Q: What does PBEsol on HSE06 geometries give for a substitutional Si impurity at the Al site next to a N interstitial in aluminum nitride (AlN) (charge -1, spin 1/2, about C1 symmetry, nucleus: N with 3 Al at 1.84 to 1.95 Å and 1 Si at 1.85 Å, 1.85 Å from the atom with the most spin) (remark: this charge is never the stable one; the sign means little, as η is near 1)?
A: The ¹⁴N nuclear quadrupole coupling constant is -1.24 MHz.